GGA-PBE predicts that an atomically thin sheet of MnBi2Te4 has a conduction band minimum below the vacuum level of 4.05 eV.
rev-vdW-DF2 gives PbSiSb2 [R3m] (at 2 GPa) a Fermi velocity averaged over the Fermi surface of 8.615 10⁵ m/s.